Calculated properties

Calculations on ScNiPdIn in F-43m with MACE-MPA-0 (machine-learned potential) (remark: without LO-TO splitting) yield a top optical phonon of 190 cm-1.
Calculations on the Ca-Mg-Cd compound CaMg₂Cd₃ in P4/mmm with optPBE-vdW (remark: without LO-TO splitting) yield a top optical phonon of 182 cm-1.